[DD-r²SCANH] GeSiN2O [Pmm2], neutral O vacancy (next to 2 Si), 40-atom cell: calculated largest gap near EF = 6.072 eV, calculated energy of the lowest unoccupied state relative to the highest occupied state = 6.072 eV
[SOGGA] HfO2 [P42/nmc], W substituting for Hf, 25% W: calculated energy of the lowest unoccupied state relative to the highest occupied state = 0.842 eV
[r2SCAN] Nb3As2P [Imm2], neutral P antisite on the As site (site 2 of 3), 36-site supercell: mean radial shift ⟨Δr⟩ of the defect's first neighbours (negative if inward) = -0.043 Å, displacement d_max of the most displaced host atom = 0.045 Å
[PBEsol] La3Ni2Si3 [Cmcm]: K0 = 83 GPa
[MACE-MPA-0 (machine-learned potential)] MgCd2S2Se(100) [Imm2], d_slab = 8.3 Å: surface energy σ = 0.36 J/m2
[r²SCAN+SOC] MgGa2GeN4(100) [I-42m], d_slab = 6.9 Å: ionization potential (IP) = 5.98 eV
[HSE06] Ti4VN4 [I4/m], Mo-for-vanadium substitution, substituted fraction x = 1/4: average DOS within approximately ±0.4 eV of the Fermi level = 0.297 states/eV per atom
[PET-OMat-S (machine-learned potential)] Zr4GaPN2 [P-6m2]: c44 = 110.9 GPa, isotropic Poisson ratio (VRH) = 0.244, longitudinal acoustic velocity (polycrystalline average) = 6.361 km/s, speed of sound (shear waves, polycrystal) = 3.699 km/s, Debye temperature (elastic) = 486.9 K
[WC] scandium(III) telluride(010) [P21/m], d_slab = 8.1 Å: ionization potential (IP) = 5.48 eV
[HSE06] BaIrGe(001) [P213], d_slab = 10.1 Å: calculated bandgap = 0.00 eV
[DD-r²SCANH] cadmium pyroniobate [C2/m]: optical transition energy (median) = 10.12 eV
[PBEsol] IrCo2Pt(10-10) [R-3m], d_slab = 7.6 Å: calculated bandgap = 0.00 eV